Formula & System & Theory & Remark & Shift of the vacuum level from the unmodified surface, relative to the potential deep in the slab [eV] \\
\hline
β-Si3N4(0001) (6.0 NH2/nm², 6.0 NH/nm²) after uptake of 2.7 HCl/nm² & cell area 1.50 nm² & HSE06//r2SCAN+rVV10 & - & 1.33 \\
rearranged form of bare monoclinic HfO2(001), after replacing 2.8 O per nm² by S & cell area 1.05 nm² & r2SCAN+rVV10 & - & 0.53 \\
hydroxylated wurtzite ZnO(0001), with 5.6 bridging OH per nm², after replacing 5.5 OH per nm² by F & 1.08 nm² cell & HSE06//r2SCAN+rVV10 & the polar slab has an unscreened field & 2.66 \\
rearranged OH-bearing amorphous SiO2 surface at an adsorbed HF coverage of 2.8 nm⁻² & cell area 1.45 nm² & r2SCAN+rVV10 & a rebuilt layer, which a real surface needn't reach; one patch of a glass that a learned potential made & 0.71 \\
F/Si(100), coverage 10.2 F nm⁻², adsorbed on the clean p(2×2) buckled-dimer reconstruction & cell area 1.18 nm² & HSE06//r2SCAN+rVV10 & a rebuilt layer, which a real surface needn't reach; r2SCAN+rVV10 missed its lab check on level shifts & 1.41 \\
initially bare InP(110), after adsorbing 12.2 Cl per nm² & 1.47 nm² cell & rev-vdW-DF2//r2SCAN+rVV10 & a rebuilt layer, which a real surface needn't reach; r2SCAN+rVV10 missed its lab check on level shifts & 1.48 \\
AlN(0001) having three Al–NH2 and one Al–NH3 per four top-layer Al atoms, with 6.0 Al–NH2 per nm² then converted to Al–Br & cell area 1.00 nm² & rev-vdW-DF2//r2SCAN+rVV10 & a rebuilt layer, which a real surface needn't reach; the polar slab has an unscreened field & 1.52 \\
hydroxylated bixbyite In2O3(111), with 3.4 bridging OH per nm², after replacing 0.6 OH per nm² by Cl & 1.78 nm² cell & r2SCAN+rVV10 & - & 0.36 \\
amorphous InGaZnO4 with 0.9 oxygen atoms per nm² of its clean surface exchanged for bromine at 2 Br per O & cell area 1.16 nm² & RPBE//r2SCAN+rVV10 & one patch of a glass that a learned potential made & 0.12 \\
a rearranged form of hydroxylated hexagonal La2O3(0001), with OH, after replacing 10.0 OH per nm² by Br & 1.20 nm² cell & HSE06//r2SCAN+rVV10 & a rebuilt layer, which a real surface needn't reach & 2.32 \\
HCl/Y2O3(111) (bixbyite phase, coverage 3.1 nm⁻², clean starting surface) & cell area 1.94 nm² & RPBE//r2SCAN+rVV10 & a rebuilt layer, which a real surface needn't reach & 0.26 \\
4H-SiC(0001), with one H on each top Si atom, after adsorbing 3.1 HF per nm² & cell area 0.98 nm² & RPBE//r2SCAN+rVV10 & a rebuilt layer, which a real surface needn't reach; on the hexagonally stacked one of this polytype's two terraces; r2SCAN+rVV10 missed its lab check on level shifts & 0.09 \\